According to r2SCAN, CrInMgSe4 (#74) has a volume of 24.0 Å³/atom.

According to r2SCAN, InZr3N (#63) has a volume of 18.5 Å³/atom.

At the HSE06 level, AlGaN2 (#33) shows a volume of 10.9 Å³/atom.

At the r2SCAN level, Pd5Ge (C2/m) shows a volume of 14.9 Å³/atom.

According to r2SCAN, AlHg2CuTe4 (#82) has a volume of 31.1 Å³/atom.

According to r2SCAN+rVV10, InNd2Te (#166) has a volume of 32.0 Å³/atom.

According to r2SCAN, PtCd8Ag16Si7O32 (#1) has a volume of 13.6 Å³/atom.

According to r2SCAN+rVV10, Pb2Li2S3 (#164) has a volume of 22.0 Å³/atom.

According to r2SCAN, Ir4La8Sr (#12) has a volume of 35.9 Å³/atom.

According to r2SCAN+U, V2Ca3O7 (#36) has a volume of 11.6 Å³/atom.

According to r2SCAN, Pd6MgNp (#123) has a volume of 16.4 Å³/atom.

At the r2SCAN level, Ni8ZnSi2 (C2/m) shows a volume of 10.8 Å³/atom.

According to r2SCAN, V72Ge23AsN24 (#42) (spin-restricted) has a volume of 11.8 Å³/atom.

According to r2SCAN, ErFe2Co3 (P6/mmm) has a volume of 13.9 Å³/atom.

According to r2SCAN+rVV10, BaCs4I6 (#167) has a volume of 52.4 Å³/atom.

According to r2SCAN, CdSnSbAs (Cc) has a volume of 31.5 Å³/atom.